DFT (r2SCAN) gives a lithium substitutional on silicon in YSi₂ (yttrium disilicide) (P6/mmm) (with 6.25% lithium) a near-Fermi-level density of states (DOS, window half-width ≈ 0.4 eV) of 0.439 states/eV per atom. PBEsol+DMFT gives a neutral Fe vacancy (site 2 of 3) in ScFeAl (Amm2) (36-atom cell) a largest persistent d-electron local moment in the paramagnet of 1.351 μ_B and a largest instantaneous d-shell moment m_inst of 2.172 μ_B. hybrid DFT (HSE06) predicts that a cobalt substitutional on nickel in MgNiSi (Pnma) (sublattice concentration 1/8) has a near-Fermi-level density of states (DOS, window half-width ≈ 0.4 eV) of 0.266 states/eV per atom. PET-OMAD-S (machine-learned potential) predicts that FeCu₂Al₄ (101) (I4/mmm) (3.8 Å thick) has a surface energy γ of 1.65 J/m2. DFT (r2SCAN) gives Be₄CdTe₅ (100) (I4̄m2) (6.1 Å thick) a valence band maximum below the vacuum level of 5.05 eV. DFT (r2SCAN) gives Zr₃Al₂O (P4₁32) a heat of formation of -1.33 eV/atom. DFT (r2SCAN) gives the (010) surface of Bi4S5Se (C2/m) (8.1 Å film) a valence band maximum below the vacuum level of 5.52 eV. DFT (r2SCAN) predicts that Bi3SbSe6 (P21/m) (remark: doubtful: it includes the strain energy of another functional's geometry) has a heat of formation of -0.36 eV/atom. SOGGA gives Ag substituting for Pt in Sr2CaPt6PdB2 (C2/m) (1 in 18) a near-Fermi-level density of states (DOS, window half-width ≈ 0.4 eV) of 0.258 states/eV per atom. DFT-PBEsol gives ordered InP₀.₅As₀.₅ (010) (Cm) (4.2 Å thick) a valence band maximum below the vacuum level of 5.25 eV. WC predicts that CaPdP (Pmc2₁) (remark: doubtful: it includes the strain energy of another functional's geometry) has a heat of formation of -1.08 eV/atom. AM05 predicts that Mn₃B₂ (101) (P4/mbm) (5.1 Å thick) has a near-Fermi-level density of states (DOS, window half-width ≈ 0.2 eV) of 0.928 states/eV per atom, a spin polarization near the Fermi level of 21.97 % and a largest on-site spin moment of 3.037 μ_B. WC gives NbMo (110) (Pm3̄m) (6.8 Å thick) a near-Fermi-level density of states (DOS, window half-width ≈ 0.2 eV) of 1.180 states/eV per atom. DFT-PBEsol predicts that Zr3Fe2Ir (P4/mmm) has a heat of formation of -0.43 eV/atom. PET-OMat-S (machine-learned potential) gives Na₂LaYS₄ (P2/m) a mean atomic volume of 24.4 Å³/atom. hybrid DFT (HSE06) gives Y₂AuAg₃ (P4mm) a near-Fermi-level density of states (DOS, window half-width ≈ 0.4 eV) of 0.290 states/eV per atom. DFT (LDA) predicts that the (11-20) surface of IrCu3Al6 (P3m1) (6.2 Å film) has a work function Φ of 4.60 eV. DFT-PBEsol predicts that Ce substituting for La (site 2 of 2) in NaLa2NbO6 (R3) (1 in 6) has a net spin magnetization integrated over the cell of 1 μ_B and a largest on-site spin moment of 0.843 μ_B. r2SCAN+SOC predicts that Y₃PdAg₂ (110) (P4/mmm) (10.0 Å thick) has a near-Fermi-level density of states (DOS, window half-width ≈ 0.2 eV) of 0.783 states/eV per atom. rev-vdW-DF2 predicts that a lead substitutional on mercury in Cd₂HgTe₃ (Cc) (sublattice concentration 1/6) (remark: doubtful: it includes the strain energy of another functional's geometry) has a substitution energy E_sub of -0.03 eV. DFT (r2SCAN) gives Ca₄Sb₂S (I4̄2d) a lattice parameter a of 9.144 angstrom and a unit-cell edge length c of 9.475 angstrom. r2SCAN+D3(BJ) predicts that HgZn₂S₂Se (112̄0) (R3m) (5.9 Å thick) has a conduction band minimum below the vacuum level of 3.95 eV. HISS predicts that Fe₂Co₃Pd₃ (112̄0) (P3m1) (5.3 Å thick) has a calculated bandgap energy of 0.00 eV. rev-vdW-DF2 predicts that Hf₃Ti₂Se₈Te₂ (Cm) has a near-Fermi-level density of states (DOS, window half-width ≈ 0.4 eV) of 0.292 states/eV per atom. PBEsol+D3 predicts that InGa₂AlAs₄ (Pm) has a calculated largest E_g near the Fermi energy of 0.275 eV and a calculated ε(lowest unoccupied) − ε(highest occupied) of 0.275 eV. r2SCAN+SOC gives WSb₂S (110) (C2/m) (6.3 Å thick) (remark: doubtful: so small a gap may close between the k-points) a calculated bandgap energy of 0.05 eV. hybrid DFT (HSE06) gives the (100) surface of MgHg2Te3 (Cmc21) (6.9 Å film) a surface energy γ of 0.11 J/m2. hybrid DFT (HSE06) gives the (001) surface of NaVF4 (P21/c) (11.0 Å film) a ⟨d_NN⟩ of 1.953 angstrom, a slab thickness between the outermost nuclei of 10.13 angstrom and a shortest interatomic distance d_min of 1.837 angstrom. DFT (r2SCAN) predicts that Ga₂AlAsTe₃ (Cm) has a bulk modulus B_0 of 40 GPa. DFT-PBEsol predicts that Ga₄Al₃As₇ (C2) has a calculated largest E_g near the Fermi energy of 1.069 eV and a calculated ε(lowest unoccupied) − ε(highest occupied) of 1.069 eV. PET-MAD-S 1.6 (machine-learned potential) predicts that Au₈In (C2/m) has a G_Hill of 17.68 GPa, an E_Hill of 50.37 GPa, a ν_H of 0.424, an isotropic aggregate V_P of 2.801 km/s, a S-wave velocity of the polycrystalline material of 1.016 km/s and a Debye temperature Θ_D from the average sound velocity of 130.6 K. PET-OMAD-S (machine-learned potential) predicts that an aluminum substitutional on indium (site 1 of 2) in Ag₂In (P6̄2m) (sublattice concentration 1/9) has a substitution energy E_sub of -0.19 eV.